First-principles data

ZnAl2P2S (Pmn21)
functional: a search for surface states (r2SCAN)
theoretical band gap at the surface: 2.12 eV

(0001)-oriented 1T-zirconium(IV) telluride surface (P-3m1)
functional: r2SCAN+rVV10
vacuum work function: 5.04 eV

Cd4PoSe3 (I-42m), (110) surface
functional: r2SCAN
γ_surf: 0.31 J/m²

LaTiSbO₆ (P2/c)
functional: r2SCAN
incompressibility: 141 GPa